crystal; space group; case; theory; remark; result
Ti3O5 (trititanium pentoxide); -; (001)-oriented film, slab thickness of about 10 Å; LDA; -; magnetic moment per atom 0.00 μ_B/atom
MoSSe; Imm2; sheet, 2 layers; SCAN; doubtful; conduction-band effective mass 0.59 m_0
NbP (niobium phosphide); I4_1md, no. 109; (110)-oriented surface, 3.5 Å thick; PET-OMat-S (machine-learned potential); -; surface energy per unit area 2.03 J/m²
AgAuNiPd; Cm, no. 8; Cu_Pd, x_Cu = 11.1%; PBE; -; "lattice parameter a 9.378 Å; b 2.825 Å; c 4.772 Å; mean dopant-site bond length (CN = 12) 2.761 Å; lattice volume change on a per-atom basis -0.646 %"
Al3GaInSb5; Pm, no. 6; -; PET-OMat-S (machine-learned potential); -; E_f -0.13 eV atom⁻¹
sperrylite (platinum diarsenide); -; Co_Pt, 1/8 substitution; PBE; doubtful; substitution energy 0.99 eV
Al3CoIrNi; P4mm, no. 99; V_Co⁰, 24 atoms per supercell; PBEsol; -; "density of states N(E) averaged over approximately E_F ± 0.4 eV 0.406 states/eV per atom; spin polarization ratio near the Fermi energy 0.15 %; cell spin magnetic moment 0.336 μ_B; maximum atom-resolved spin moment 0.185 μ_B"
CdZn4S4Se; R3m; -; Stillinger-Weber (force field); without LO-TO splitting; highest phonon wavenumber at q = 0 (without LO–TO splitting) 459 cm-1
InGaAs2; P3m1; (11-20) surface, 8.3 Å film; PBE; -; electron affinity (EA) 3.84 eV
ordered Sn0.5Si0.5O2; Cmmm, no. 65; -; PBEsol; -; K_0 243 GPa
Al5P2As3; R3m; (11-20) surface, 8.0 Å film; HSEsol; -; VBM depth below vacuum 6.00 eV
NbO8TaY2; C2, no. 5; Hf_Y (site 1 of 2), 1/4 substitution; PBE; -; cell spin magnetic moment 0.999 μ_B